DFT results

When SnSi in P6<sub>3</sub>mc is calculated with HSE06+D3, the static dielectric constant is 12.9.
We ran r2SCAN on Ce<sub>3</sub>GeO<sub>8</sub> in I-42m and found that its static dielectric constant is 30.4.
When KLi<sub>2</sub>In<sub>2</sub>As<sub>3</sub> in P-4m2 is calculated with r2SCAN, the static dielectric constant is 17.3.
When CsSnF<sub>3</sub> in R3m is calculated with r2SCAN, the static dielectric constant is 14.1.